Calculated properties

| Compound | Symmetry | Theory | Remark | Energy of formation [eV per atom] |
|---|---|---|---|---|
| AlScGaN3 | I4mm | PBEsol | - | -1.14 |
| Co4GeSi3 | R3 | PBEsol | doubtful: it includes the strain energy of another functional's geometry | -0.57 |